Computed values

According to r²SCAN+rVV10, the thallium cerium bismuth selenide Tl3CeBi2Se6 (#12) has a mean Bader atomic volume of thallium of 30.8 Å3, a mean Bader atomic volume of cerium of 21.6 Å3, a mean Bader atomic volume of bismuth of 24.0 Å3 and a mean Bader atomic volume of selenium of 33.0 Å3.
At the r2SCAN meta-GGA level, Cs2Pt(CN)4Cl2 (#15) shows a mean Bader atomic volume of cesium of 40.0 Å3, a mean Bader atomic volume of platinum of 14.3 Å3, a mean Bader atomic volume of carbon of 10.9 Å3, a mean Bader atomic volume of nitrogen of 23.8 Å3 and a mean Bader atomic volume of chlorine of 33.1 Å3.
At the r2SCAN meta-GGA level, intermetallic RuPtGa2 (#123) shows a mean Bader atomic volume of ruthenium of 16.1 Å3, a mean Bader atomic volume of platinum of 18.7 Å3 and a mean Bader atomic volume of gallium of 10.6 Å3.
At the r2SCAN meta-GGA level, intermetallic Mg2RuGa6 (#164) shows a mean Bader atomic volume of magnesium of 6.7 Å3, a mean Bader atomic volume of ruthenium of 26.4 Å3 and a mean Bader atomic volume of gallium of 19.0 Å3.
According to r2SCAN meta-GGA, the yttrium tantalum silicide Y2Ta3Si4 (#14) has a mean Bader atomic volume of yttrium of 14.6 Å3, a mean Bader atomic volume of tantalum of 16.7 Å3 and a mean Bader atomic volume of silicon of 20.2 Å3.
According to r2SCAN meta-GGA, ScZrCo2 (P4/mmm) has a mean Bader atomic volume of scandium of 10.7 Å3, a mean Bader atomic volume of zirconium of 14.5 Å3 and a mean Bader atomic volume of cobalt of 19.4 Å3.
According to r2SCAN meta-GGA, intermetallic CaPt4Zn8 (#139) has a mean Bader atomic volume of calcium of 13.3 Å3, a mean Bader atomic volume of platinum of 21.0 Å3 and a mean Bader atomic volume of zinc of 13.7 Å3.
At the r2SCAN meta-GGA level, AgPaSiO5 (#15) shows a mean Bader atomic volume of silver of 21.7 Å3, a mean Bader atomic volume of protactinium of 15.7 Å3, a mean Bader atomic volume of silicon of 2.9 Å3 and a mean Bader atomic volume of oxygen of 16.1 Å3.
According to r²SCAN+rVV10, the mercury osmium bromide HgOsBr6 (#15) has a mean Bader atomic volume of mercury of 25.9 Å3, a mean Bader atomic volume of osmium of 15.3 Å3 and a mean Bader atomic volume of bromine of 33.4 Å3.
According to r2SCAN meta-GGA, intermetallic CeThSn6 (#123) has a mean Bader atomic volume of cerium of 21.9 Å3, a mean Bader atomic volume of thorium of 24.3 Å3 and a mean Bader atomic volume of tin of 27.8 Å3.
At the r²SCAN+rVV10 level, BaRhSb (P213) shows a mean Bader atomic volume of barium of 28.6 Å3, a mean Bader atomic volume of rhodium of 26.5 Å3 and a mean Bader atomic volume of antimony of 31.1 Å3.
At the r2SCAN meta-GGA level, intermetallic V3WCr (#12) shows a mean Bader atomic volume of vanadium of 12.1 Å3, a mean Bader atomic volume of tungsten of 18.0 Å3 and a mean Bader atomic volume of chromium of 12.5 Å3.
At the r2SCAN meta-GGA level, intermetallic Sr3Ca5 (#65) shows a mean Bader atomic volume of strontium of 34.8 Å3 and a mean Bader atomic volume of calcium of 55.8 Å3.
At the r2SCAN meta-GGA level, intermetallic LaAuGa2 (#63) shows a mean Bader atomic volume of lanthanum of 23.1 Å3, a mean Bader atomic volume of gold of 25.9 Å3 and a mean Bader atomic volume of gallium of 19.6 Å3.
At the r²SCAN+rVV10 level, the strontium calcium selenide SrCa3Se4 (#65) shows a mean Bader atomic volume of strontium of 18.6 Å3, a mean Bader atomic volume of calcium of 14.0 Å3 and a mean Bader atomic volume of selenium of 38.7 Å3.
According to r2SCAN meta-GGA, intermetallic Pd4PtZn5 (#123) has a mean Bader atomic volume of palladium of 16.6 Å3, a mean Bader atomic volume of platinum of 18.4 Å3 and a mean Bader atomic volume of zinc of 11.0 Å3.
At the r²SCAN+rVV10 level, Pt(NH3)2(NO2)2 (#12) shows a mean Bader atomic volume of platinum of 23.0 Å3, a mean Bader atomic volume of oxygen of 14.8 Å3, a mean Bader atomic volume of nitrogen of 10.3 Å3 and a mean Bader atomic volume of hydrogen of 2.9 Å3.
According to r2SCAN meta-GGA, tetragonal Mn3Ge (I4/mmm) has a mean Bader atomic volume of manganese of 11.8 Å3 and a mean Bader atomic volume of germanium of 16.1 Å3.
At the r2SCAN meta-GGA level, the lithium thallium aluminum fluoride LiTl2AlF6 (#225) shows a mean Bader atomic volume of lithium of 3.7 Å3, a mean Bader atomic volume of thallium of 23.8 Å3, a mean Bader atomic volume of aluminum of 3.1 Å3 and a mean Bader atomic volume of fluorine of 13.4 Å3.
At the r2SCAN meta-GGA level, intermetallic SrLaSn6 (#166) shows a mean Bader atomic volume of strontium of 19.5 Å3, a mean Bader atomic volume of lanthanum of 24.1 Å3 and a mean Bader atomic volume of tin of 30.7 Å3.
At the r²SCAN+rVV10 level, NaPuH2Br8 (P-1) shows a mean Bader atomic volume of sodium of 9.3 Å3, a mean Bader atomic volume of plutonium of 18.0 Å3, a mean Bader atomic volume of hydrogen of 5.5 Å3 and a mean Bader atomic volume of bromine of 39.0 Å3.
According to r²SCAN+rVV10, the cesium potassium actinium bromide Cs2KAcBr6 (#14) has a mean Bader atomic volume of cesium of 40.8 Å3, a mean Bader atomic volume of potassium of 21.2 Å3, a mean Bader atomic volume of actinium of 25.2 Å3 and a mean Bader atomic volume of bromine of 46.6 Å3.
At the r2SCAN meta-GGA level, V4W3Mo4 (C2/m) shows a mean Bader atomic volume of vanadium of 10.9 Å3, a mean Bader atomic volume of tungsten of 18.1 Å3 and a mean Bader atomic volume of molybdenum of 16.3 Å3.
According to r²SCAN+U, the calcium manganese oxide CaMn4O8 (#166) has a mean Bader atomic volume of calcium of 13.3 Å3, a mean Bader atomic volume of manganese of 7.5 Å3 and a mean Bader atomic volume of oxygen of 14.6 Å3.